Computed values

crystal & space group & case & method & remark & result \\
\hline
4H hexagonal Ag & - & substitutional bismuth (site 1 of 2), substituted fraction x = 1/48 & r²SCAN & - & energy of substitution 0.55 eV \\
chalcopyrite CuAlS2 & I-42d & V substituting for Al, 1 in 8 & r²SCAN & - & total spin magnetic moment of the cell 2 μ_B; maximum local spin moment 1.804 μ_B \\
Hf4N6TiZr & P3 & neutral native nitrogen interstitial, 36-atom supercell, elemental reference states & HSE06 & doubtful: it includes the strain energy of another functional's geometry & formation energy E_f 2.87 eV \\
BaCs2S4Sn2 & C2/m & neutral vacancy on the cesium sublattice, 27-site supercell & rev-vdW-DF2 & - & calculated largest energy gap near the Fermi level 0.839 eV; calculated HOMO-LUMO energy gap ΔEHL 0.000 eV \\
Ba2CdP2 & Cmc2_1 & (100) surface plane, thickness t = 6.7 Å & HSE06 & - & VBM depth below vacuum 3.65 eV \\
Mo2S8TaV & Pmm2 & tungsten substituting for molybdenum (site 2 of 2), substituted fraction x = 1/4 & r2SCAN+rVV10 & - & energy of substitution 0.22 eV \\
Ga2Mg2S2Se3 & P-3m1 & 2D slab, layer number N = 1 & LDA & - & electron affinity 4.31 eV \\
TiCo3Al2 & P4/mmm & (110) surface, 4.1 Å film & r²SCAN & doubtful: it includes the strain energy of another functional's geometry & γ_surf 2.24 J/m² \\
Sc2STe2 & Cm & sheet, 1 layer & r2SCAN+D3(BJ) & - & nearest-neighbor distance averaged over all atoms 2.712 Å; thickness excluding van der Waals radii 7.268 Å; cell length a 3.733 Å; lattice parameter b 14.51 Å \\
Mo4CoNi3Ge4 & Pm & - & PBEsol & - & atomic volume 13.2 A^3/atom \\
CsMgBi & P4/nmm & (100) surface, 7.5 Å film & PBEsol & - & VBM depth below vacuum 3.30 eV \\
NaGeBiTe3 & P3m1 & (11-20) surface, 8.6 Å film & r²SCAN & - & calculated electronic band gap 1.12 eV \\
AlGaNi2Zr8 & P422 & - & MACE-MPA-0 (machine-learned potential) & - & bulk modulus B0 109 GPa \\
Cl2H3Rb5 & C2/m & (100) surface plane, thickness t = 12.5 Å & HSE03 & - & calculated electronic band gap 2.89 eV \\
ordered LaP0.8Sb0.2 & C2/m & - & r²SCAN & - & cell length a 14.47 Å; lattice parameter b 4.353 Å; c-axis length 10.71 Å \\
Zr3Zn3N & Fd-3m & Cd substituting for Zr, 1 in 12 & r2SCAN-L & - & mean density of states in a window of roughly ±0.4 eV centred on EF 0.576 states/eV per atom \\
B2Co3Sr & P6/mmm & neutral vacancy on the boron sublattice, 36-atom supercell, elemental reference states & r2SCAN+rVV10 & - & formation energy E_f 2.27 eV \\
Hf2Rh3Zr3 & Immm & (100) surface plane, thickness t = 5.1 Å & HSEsol & - & WF 3.89 eV \\
CO3Zr8 & C2/m & neutral native carbon interstitial, 36-atom supercell, elemental reference states & MS-PBEl & doubtful: it includes the strain energy of another functional's geometry & formation energy E_f -1.54 eV \\
In5IrZr & P4/mmm & neutral native zirconium interstitial, 28-atom supercell, elemental reference states & PBEsol & - & formation energy E_f 0.92 eV \\
Sc2InAlN4 & P4mm & (110) surface, 8.9 Å film & PBEsol & - & VBM depth below vacuum 4.02 eV \\
IrB & P4/nmm & (100) surface, 4.3 Å film & HISS & - & calculated electronic band gap 0.00 eV \\
SiSTe & P21/c & sheet, 1 layer & r2SCAN+D3(BJ) & - & electron affinity 3.45 eV \\
YbCdGe & P31m & In substituting for Cd, 1 in 9 & PBEsol & doubtful: two programs disagree under PBEsol & mean density of states in a window of roughly ±0.4 eV centred on EF 2.640 states/eV per atom \\